Calculated properties

## SiHCl3 on Si-terminated Mo3Si(110) with 7.4 Br atoms per nm² preadsorbed, surface cell area 1.35 nm²
r2SCAN+rVV10//rev-vdW-DF2 results
remark: the same calculation in rev-vdW-DF2 missed its lab check on clean surfaces; it binds differently on the clean surface
ΔE_ads relative to the clean surface (positive = weaker adsorption): 0.16 eV

## RuTi (Pm-3m), iron impurity atoms dissolved, chemical potentials bounded by the elemental phases or spontaneous vacancy formation, competing compounds not considered
r2SCAN meta-GGA results
remark: this method missed its lab check; this route is in doubt
activation energy for Ru-vacancy-mediated diffusion at equilibrium under Ru-rich conditions, referenced to the most stable site: 8.42 eV
equilibrium activation energy Q for diffusion via Ti vacancies in the Ru-rich limit, measured from its lowest-energy site: 4.95 eV
equilibrium activation energy Q for diffusion via Ru vacancies in the Ti-rich limit, measured from its lowest-energy site: 5.41 eV
activation energy for Ti-vacancy-mediated diffusion at equilibrium under Ti-rich conditions, referenced to the most stable site: 8.72 eV

## α-cristobalite SiO2(101) surface with 4.9 OCH3 groups per nm², etch step (*O)3Si(OCH3) + HF(g) + H2O(g) → (*O)3SiF + CH3OH(g) + H2O(g) (HF replacing OCH3, with H2O as the proton's relay), 1.63 nm² surface cell
r2SCAN+rVV10 results
remark: this method missed its lab check on barriers
activation energy Ea with respect to the adsorbed reactant state: 0.86 eV
TS energy relative to isolated reactants: -0.35 eV
reverse barrier height measured from the adsorbed product state: 0.17 eV
overall energy barrier (largest increase from any state to a subsequent one, including desorption): 1.05 eV

## the reaction Ti(N(CH3)2)4(g) + 3 AlH3(N(CH3)3)(g) → Al3Ti(s) + 3 N(CH3)3(g) + 4 CH3NCH2(g) + 13/2 H2(g)
r2SCAN+rVV10//rev-vdW-DF2 results
remark: this method missed its lab check, putting depositions too far uphill
ΔE_elec of reaction: 5.62 eV
ΔrG at 200 °C, pi = 1 bar for every gas: -1.08 eV
ΔrG at 300 °C, pi = 1 bar for every gas: -2.29 eV
ΔrG at 400 °C, pi = 1 bar for every gas: -3.52 eV

## amorphous In-Ga-Zn-O (In:Ga:Zn = 1:2:1), O atom (bonded to 2 In, 1 Ga and 1 Zn; 2.90 Å from the defect) at an O vacancy (charge 0; the missing O was bonded to 1 In and 2 Zn; nearest metals Zn at 1.6 Å, In at 1.6 Å, Zn at 1.9 Å, Ga at 3.4 Å and Ga at 3.6 Å)
LAK on r2SCAN geometries results
remark: such values missed their lab check; a learned potential made the glass; the sign means little, as η is near 1
¹⁷O quadrupole coupling constant (C_Q): -1.81 MHz

## interstitial hydrogen in amorphous tin zinc oxide (Sn:Zn = 1:1), 155-atom model no. 4
HISS + transition-state theory with r2SCAN prefactors results
remark: a learned potential made the glass; the activation energy is too high, to judge by measurements on In-Ga-Zn oxides
activation energy of the defect diffusion coefficient, charge +1, 100–400 °C: 1.37 eV
lg(D0 / cm² s⁻¹), charge state +1, Arrhenius fit over 100–400 °C: -1.3

## loss of one H atom from adsorbed CH3CH(CH3)OH to the Ru(0001) surface, leaving CH3CH(CH3)O* and H*, at an oxygen precoverage of 9.8 atoms per nm², surface cell area 1.02 nm²
r2SCAN+rVV10//rev-vdW-DF2 results
remark: the same calculation in rev-vdW-DF2 missed its lab check on clean surfaces' barriers
intrinsic activation energy of the surface step, from the adsorbed reactant: 1.45 eV
change in apparent activation energy relative to the clean surface, both measured from the gas phase: 0.34 eV

## clean GaSb (110) facet, neutral Al atom on Ga's site, 1.58 nm² surface cell
rev-vdW-DF2//r2SCAN+rVV10 results
remark: r2SCAN+rVV10 missed its lab check
segregation energy, 6th atomic layer → first (top) atomic layer (negative = favourable): 0.17 eV
segregation energy from the sixth atomic layer to the second atomic layer, negative if favourable: -0.01 eV
ΔE_seg(L6→L3), negative for favourable segregation: 0.01 eV
layer-6-to-layer-4 segregation energy, negative values favour segregation: 0.00 eV

## N4Si3, Si primary knock-on atom (PKA), β-Si3N4 type, site 4-fold coordinated by N, 182-atom simulation cell at 0 K, initial velocity along [-0.9 -0.1 1 -0.09], 56° from head-on with a bonded atom, N lying 3.0 Å along the initial line of flight and 1.3 Å off it
r2SCAN molecular dynamics results
greatest distance of the primary recoil atom from its original site for an initial kinetic energy of 32.6 eV: 2.97 Å
greatest distance of the primary recoil atom from its original site for an initial kinetic energy of 39.1 eV: 3.38 Å

## surface reaction TaCl5_ad → TaCl4_ad + Cl_ad on Al-terminated Al3Ta(110) in the presence of 4.3 coadsorbed I per nm², surface cell area 1.4 nm²
harmonic transition-state theory on optB88-vdW//rev-vdW-DF2 results
remark: the same calculation in rev-vdW-DF2 missed its lab check on clean surfaces' barriers; the layer rearranges into a higher form than its reference, and a lower one may exist; an adsorbed state may be short-lived
common logarithm of the rate constant of the back reaction in s⁻¹ per site, at 300 °C and unit coverages: 9.6

## the gas-phase ligand exchange SiH(N(CH3)2)3 + Al(CH3)3 → SiH(CH3)(N(CH3)2)2 + Al(N(CH3)2)(CH3)2
ωB97M-V//ωB97X-D3(BJ) results
remark: not checked against measurements
enthalpy of reaction at 298 K: -26.1 kJ/mol
ΔGr at 1 bar and 100 °C: -29.3 kJ/mol
ΔGr at 1 bar and 200 °C: -30.6 kJ/mol
ΔGr at 1 bar and 300 °C: -31.9 kJ/mol
ΔGr at 1 bar and 400 °C: -33.3 kJ/mol

## reaction MoCp(CO)2(NO)* + O* → MoCp(CO)(NO)* + CO2* on Mo(110) precovered with 11.4 O per nm², surface cell area 1.75 nm²
r2SCAN+rVV10//rev-vdW-DF2 results
remark: the same calculation in rev-vdW-DF2 missed its lab check on clean surfaces' barriers; the layer has a lower arrangement that the search missed; the layer rearranges into a higher form than its reference, and a lower one may exist; the clean surface's cell may differ in width; the clean surface's value is doubtful
change in apparent activation energy relative to the clean surface, both measured from the gas phase: 3.92 eV

## Ge(110), with one F on each top Ge atom, etch step (*Ge)GeF3 + Br(g) → *Ge• + GeBrF3(g) (Br• breaking the last Ge-Ge back bond; once the site has reacted with 2 F2), 1.36 nm² cell
HSE06-D3(BJ)//r2SCAN+rVV10 with a ωB97M-V cluster correction results
remark: not checked against measurements; other bonds change too
energy of the desorbed gaseous product relative to its adsorbed state: 0.49 eV

## argutite (GeO2), pair made of substitutional nitrogen on the oxygen site and substitutional silicon on the germanium site, charge 0, spin 1/2, about C2v symmetry, nucleus: Ge with 6 O at 1.88 to 1.93 Å, 4.41 Å from the atom with the most spin
r2SCAN on HSE06 geometries results
remark: the isotropic part lacks core polarization
⁷³Ge Fermi contact hyperfine interaction: 1.47 MHz
b(⁷³Ge) (hyperfine tensor with A∥ = a + 2b): 0.04 MHz

## hydroxylated m-HfO2(-111) surface with 2.3 nm⁻² terminal and 2.3 nm⁻² bridging OH, reaction O-TaCl4* + H2O → O-TaCl3(OH)* + HCl (co-reactant's ligand exchange; following O-H* + TaCl5 → O-TaCl4* + HCl; the grafted Ta is bonded to two O of the surface), 1.31 nm² supercell
HSE06-D3(BJ)//r2SCAN+rVV10 results
remark: not checked against measurements; includes a rearrangement of the surface; the reference surface relaxed to a lower form; the surface rearranged as it relaxed
reactant adsorption energy (negative if bound): -1.46 eV

## reaction Rh(cyclo[CH2CH2CHCHCH2CHCHCH])(acac)* → Rh(acac)* + cyclo[CH2CH2CHCHCH2CHCHCH]* on Rh(211), acac: acetylacetonate
harmonic transition-state theory on optB88-vdW//rev-vdW-DF2 results
remark: the same calculation in rev-vdW-DF2 missed its lab check on barriers; an adsorbate's ring lies on the surface, and has nearly left its metal
lg(k_fwd/s⁻¹) at 200 °C: 7.3
lg(k_fwd/s⁻¹) at 300 °C: 8.2
lg(k_fwd/s⁻¹) at 400 °C: 8.9